Computed values

r2SCAN gives CdHg5Se5S in Pm (remark: doubtful: it includes the strain energy of another functional's geometry) an energy of mixing from CdHg5S6 and CdHg5Se6 in the Pm structure of 1.524 meV/atom.